Relaxed structures from a DFT study of these cases, among others:
- the reaction HCl(g) → HCl(surface, split or whole) on a rearranged form of hydroxylated hexagonal La2O3(0001), with OH, after adsorbing 0.8 HCl per nm²
- the removal of one surface atom as H2O(g) on a rearranged form of hydroxylated hexagonal La2O3(0001), with OH, after adsorbing 0.8 HCl per nm²
- the reaction HCl(g) → HCl(surface, split or whole) on a rearranged form of hydroxylated hexagonal La2O3(0001), with OH, after adsorbing 1.7 HCl per nm²
- the removal of one surface atom as H2O(g) on a rearranged form of hydroxylated hexagonal La2O3(0001), with OH, after adsorbing 1.7 HCl per nm²
- the reaction HCl(g) → HCl(surface, split or whole) on a rearranged form of hydroxylated hexagonal La2O3(0001), with OH, after adsorbing 3.3 HCl per nm²
- the removal of one surface atom as LaCl3(g) on a rearranged form of hydroxylated hexagonal La2O3(0001), with OH, after adsorbing 3.3 HCl per nm²
- the removal of one surface atom as H2O(g) on a rearranged form of hydroxylated hexagonal La2O3(0001), with OH, after adsorbing 3.3 HCl per nm²
- the reaction HCl(g) → HCl(surface, split or whole) on a rearranged form of hydroxylated hexagonal La2O3(0001), with OH, after adsorbing 5.0 HCl per nm²

They can include metastable forms and reference structures, such as a clean host or a free molecule. Learned potentials proposed many of the starting structures, and made any amorphous part.

The surface at one coverage (Cl6H18La36O60), relaxed in r2SCAN+rVV10 with the first 45 atoms held:
120
Lattice="11.7859 0 0 -5.893 10.2069 0 0 0 32" pbc="T T F"
O 1.963 1.134 2
O 5.891 1.134 2
O 9.82 1.134 2
O -0.001 4.536 2
O 3.927 4.536 2
O 7.856 4.536 2
O -1.966 7.938 2
O 1.963 7.938 2
O 5.891 7.938 2
La -0.001 2.267 2.603
La 3.928 2.267 2.603
La 7.856 2.267 2.603
La -1.965 5.67 2.603
La 1.963 5.67 2.603
La 5.892 5.67 2.603
La -3.93 9.072 2.603
La -0.001 9.072 2.603
La 3.928 9.072 2.603
O 3.926 0 4.106
O 7.855 0 4.106
O 11.784 0 4.106
O 1.962 3.402 4.106
O 5.891 3.402 4.106
O 9.82 3.402 4.106
O -0.002 6.805 4.106
O 3.926 6.805 4.106
O 7.855 6.805 4.106
La 1.96 1.131 5.585
La 5.888 1.131 5.585
La 9.817 1.131 5.585
La -0.005 4.533 5.585
La 3.924 4.533 5.585
La 7.853 4.533 5.585
La -1.969 7.936 5.585
La 1.96 7.936 5.585
La 5.888 7.936 5.585
O -0.004 2.265 6.241
O 3.924 2.265 6.241
O 7.853 2.265 6.241
O -1.968 5.668 6.241
O 1.96 5.668 6.241
O 5.889 5.668 6.241
O -3.933 9.07 6.241
O -0.004 9.07 6.241
O 3.924 9.07 6.241
O 5.886 1.13 7.999
O 9.839 1.132 8.029
O 3.937 4.535 7.978
O 7.821 4.532 7.969
O 1.933 7.924 8.022
O 5.877 7.91 7.978
O 1.945 1.165 8.1
O 0.029 4.538 8.129
O -1.94 7.939 8.061
La 3.923 2.25 8.629
La 1.999 5.656 8.614
La -0.01 9.12 8.646
La 7.9 2.287 8.666
La -2.053 5.615 8.726
La 5.92 5.685 8.676
La -3.98 9.045 8.739
La 3.963 9.084 8.674
La -0.078 2.233 8.93
O 5.849 3.398 9.991
O 9.668 3.414 9.959
O 7.806 6.762 10.015
O 1.984 10.133 10.039
O 5.855 10.058 9.978
O 3.969 6.758 10.059
O 3.976 0.003 10.171
O 2.468 3.679 10.314
H 3.309 4.127 10.501
Cl 0.063 6.894 10.648
H 7.335 0.383 10.721
H 5.921 2.698 10.663
H 3.41 7.051 10.796
H 3.995 0.615 10.927
H 6.979 4.112 11.151
H 9.074 0.548 11.259
H 5.165 7.495 11.369
H 2.394 8.658 11.441
H -2.929 9.424 11.484
O 0.163 2.354 11.648
H 4.659 5.107 11.555
H 5.654 1.071 11.981
O 6.585 1.348 12.024
O 7.387 4.308 12.023
O 9.439 0.818 12.129
H 1.661 6.065 12.053
H -0.485 8.928 12.124
La -0.01 0.051 12.204
La 9.767 3.339 12.225
La 7.848 6.711 12.25
O 5.509 7.69 12.265
O 2.576 8.257 12.309
O -3.495 9.201 12.26
O 4.343 4.815 12.419
La 2.045 3.216 12.682
O -1.911 5.702 12.701
O 3.987 1.825 12.758
O 1.711 5.645 12.927
O -0.415 9.004 13.087
La 5.84 3.209 13.558
La 1.859 10.164 13.703
La 3.789 6.781 13.77
La -0.286 6.62 13.851
La 3.622 0.097 14.128
O 1.456 1.108 14.068
O 8.2 2.425 14.163
Cl -0.263 3.792 14.719
H 0.866 1.42 14.767
Cl 6.437 5.862 14.816
O 1.743 7.852 14.938
Cl 4.511 9.511 14.889
O 5.749 1.011 15.009
H 8.615 2.729 14.978
Cl 3.474 4.067 15.254
Cl -2.32 7.774 15.538
H 5.908 1.205 15.938
H 1.83 7.921 15.895

The surface at one coverage (Cl8H20La36O60), relaxed in r2SCAN+rVV10 with the first 45 atoms held:
124
Lattice="11.7859 0 0 -5.893 10.2069 0 0 0 32" pbc="T T F"
O 1.963 1.134 2
O 5.891 1.134 2
O 9.82 1.134 2
O -0.001 4.536 2
O 3.927 4.536 2
O 7.856 4.536 2
O -1.966 7.938 2
O 1.963 7.938 2
O 5.891 7.938 2
La -0.001 2.267 2.603
La 3.928 2.267 2.603
La 7.856 2.267 2.603
La -1.965 5.67 2.603
La 1.963 5.67 2.603
La 5.892 5.67 2.603
La -3.93 9.072 2.603
La -0.001 9.072 2.603
La 3.928 9.072 2.603
O 3.926 0 4.106
O 7.855 0 4.106
O 11.784 0 4.106
O 1.962 3.402 4.106
O 5.891 3.402 4.106
O 9.82 3.402 4.106
O -0.002 6.805 4.106
O 3.926 6.805 4.106
O 7.855 6.805 4.106
La 1.96 1.131 5.585
La 5.888 1.131 5.585
La 9.817 1.131 5.585
La -0.005 4.533 5.585
La 3.924 4.533 5.585
La 7.853 4.533 5.585
La -1.969 7.936 5.585
La 1.96 7.936 5.585
La 5.888 7.936 5.585
O -0.004 2.265 6.241
O 3.924 2.265 6.241
O 7.853 2.265 6.241
O -1.968 5.668 6.241
O 1.96 5.668 6.241
O 5.889 5.668 6.241
O -3.933 9.07 6.241
O -0.004 9.07 6.241
O 3.924 9.07 6.241
O 5.903 1.13 8.006
O 3.974 4.547 7.962
O 7.816 4.524 7.985
O 1.929 7.924 8.028
O 5.877 7.918 7.981
O 1.994 1.112 8.057
O 9.822 1.177 8.068
O -0.062 4.549 8.092
O -1.944 7.925 8.053
La 2.008 5.585 8.618
La -0.003 9.118 8.623
La 3.924 2.308 8.717
La 7.844 2.271 8.708
La -2.078 5.652 8.684
La 5.9 5.681 8.679
La -3.977 9.036 8.736
La 3.959 9.104 8.658
La 0.095 2.228 8.821
O 2.127 3.49 9.922
O 5.866 10.097 9.987
O 3.973 -0.001 10.137
O 5.884 3.34 10.085
O 3.886 6.78 10.05
O 7.754 6.824 10.057
O 1.927 10.166 10.061
O 9.413 3.632 10.249
H -1.494 3.251 10.553
Cl 0.093 6.751 10.663
H 3.245 7.114 10.7
H 2.006 9.476 10.747
H 4.521 0.244 10.896
H 6.319 3.697 10.886
H 2.662 0.693 11.189
H 8.746 0.801 11.297
H 4.844 7.557 11.344
O -0.317 2.639 11.427
H 5.696 1.828 11.726
H 4.313 5.234 11.652
H -1.443 6.187 11.913
O 2.206 1.036 11.988
H 1.476 7.788 11.965
La 1.77 3.475 12.127
La 11.563 0.233 12.172
O 9.084 1.02 12.197
O 5.208 7.835 12.211
La 7.442 6.699 12.253
O 2.248 8.3 12.252
H -0.806 8.635 12.255
O 7.192 4.393 12.498
O 4.046 4.956 12.541
O 5.591 1.473 12.626
O -1.955 5.973 12.713
La 9.395 3.428 12.77
O -0.715 8.827 13.199
O -4.308 8.996 13.457
La 7.381 0.04 13.647
O 1.296 5.513 13.67
La 3.514 6.971 13.869
La 3.418 0.279 13.975
O 3.315 2.648 14.03
La 5.659 3.588 13.995
H -4.666 8.62 14.277
Cl 0.066 2.319 14.381
O 7.888 2.344 14.379
H 1.626 5.045 14.465
La -0.572 6.779 14.556
Cl 4.167 9.621 14.828
H 2.993 3.048 14.855
Cl 6.208 6.35 14.953
O 1.444 8.103 15.067
H 8.207 2.472 15.282
Cl -2.134 4.688 15.523
Cl 5.59 1.029 15.787
H 1.184 1.235 15.943
Cl 3.324 4.977 15.947
Cl -2.335 8.335 16.038
H 1.661 8.324 15.981
O 2.044 0.8 16.072
H 1.958 0.123 16.752

The surface at one coverage (Cl8H20La36O60), relaxed in r2SCAN+rVV10 with the first 45 atoms held:
124
Lattice="11.7859 0 0 -5.893 10.2069 0 0 0 32" pbc="T T F"
O 1.963 1.134 2
O 5.891 1.134 2
O 9.82 1.134 2
O -0.001 4.536 2
O 3.927 4.536 2
O 7.856 4.536 2
O -1.966 7.938 2
O 1.963 7.938 2
O 5.891 7.938 2
La -0.001 2.267 2.603
La 3.928 2.267 2.603
La 7.856 2.267 2.603
La -1.965 5.67 2.603
La 1.963 5.67 2.603
La 5.892 5.67 2.603
La -3.93 9.072 2.603
La -0.001 9.072 2.603
La 3.928 9.072 2.603
O 3.926 0 4.106
O 7.855 0 4.106
O 11.784 0 4.106
O 1.962 3.402 4.106
O 5.891 3.402 4.106
O 9.82 3.402 4.106
O -0.002 6.805 4.106
O 3.926 6.805 4.106
O 7.855 6.805 4.106
La 1.96 1.131 5.585
La 5.888 1.131 5.585
La 9.817 1.131 5.585
La -0.005 4.533 5.585
La 3.924 4.533 5.585
La 7.853 4.533 5.585
La -1.969 7.936 5.585
La 1.96 7.936 5.585
La 5.888 7.936 5.585
O -0.004 2.265 6.241
O 3.924 2.265 6.241
O 7.853 2.265 6.241
O -1.968 5.668 6.241
O 1.96 5.668 6.241
O 5.889 5.668 6.241
O -3.933 9.07 6.241
O -0.004 9.07 6.241
O 3.924 9.07 6.241
O 1.97 1.127 8.045
O 5.893 1.145 8.011
O 9.823 1.132 8.005
O 3.935 4.536 7.997
O 7.807 4.522 7.984
O -1.945 7.934 8.05
O 1.938 7.926 8.032
O 5.907 7.915 7.997
O -0.006 4.565 8.055
La 2.01 5.626 8.642
La -0.015 9.13 8.602
La 3.895 2.279 8.684
La 7.901 2.291 8.667
La -2.068 5.612 8.696
La 5.897 5.683 8.723
La 3.993 9.083 8.66
La -0.03 2.256 8.781
La -3.963 9.048 8.761
O 5.859 3.397 10.024
O 9.73 3.412 10.002
O 3.957 6.811 10.022
O -5.868 10.169 9.987
O 1.957 10.171 10.017
O 2.089 3.49 10.084
O 7.812 6.764 10.078
O 3.997 0.082 10.198
Cl 0.003 6.869 10.544
H 5.922 2.641 10.643
H 2.083 9.429 10.645
H 3.371 7.211 10.695
H 4.679 0.326 10.85
H 1.536 3.208 10.837
H 9.155 0.664 11.116
H 6.847 0.901 11.096
H 6.992 4.142 11.166
H 5.089 7.487 11.361
H -2.909 9.519 11.526
O 6.34 1.299 11.84
H 3.571 4.422 11.786
H 3.463 1.459 11.889
H 1.614 7.763 11.862
O 9.526 0.846 12.001
H -1.24 6.134 11.995
O 2.466 8.207 11.99
O 7.371 4.333 12.053
La 0.093 0.103 12.235
O 0.285 2.514 12.164
H 0.986 5.714 12.187
La 9.771 3.315 12.267
La 7.699 6.739 12.313
O 5.425 7.716 12.254
H -0.816 8.463 12.342
O -3.472 9.188 12.264
O 3.825 4.551 12.715
O -1.771 5.82 12.745
O 3.559 1.745 12.809
O 1.264 5.676 13.112
O -0.514 8.683 13.232
La 5.717 3.056 13.402
La 1.811 10.157 13.465
La 3.563 6.772 13.694
La 1.742 3.246 13.772
O 8.139 2.39 13.997
O 1.352 0.826 14.389
La -2.27 10.075 14.397
O 5.861 0.914 14.637
La -0.319 6.683 14.692
Cl 4.435 9.521 14.74
Cl 5.954 5.564 14.795
O 1.754 8.088 14.769
H 8.497 2.619 14.863
H 0.73 0.642 15.105
Cl -0.877 3.77 15.09
Cl -3.197 7.442 15.068
H 5.921 0.994 15.598
H 1.914 8.204 15.714
Cl 3.759 2.534 15.765
Cl 2.099 5.386 15.92
Cl -0.666 8.824 16.605
